Computed values

Q: What does PET-OMAD-S (machine-learned potential) give for trigonal ordered In₀.₅Ga₀.₅P₀.₅As₀.₅ in P3m1, trigonal?
A: The volume is 24 A^3/atom.

Task: estimate the PBEsol result for orthorhombic ordered Sr₁.₅Ca₁.₅AuZn₀.₅Hg₀.₅ in Amm2, orthorhombic.
Answer: volume 30 A^3/atom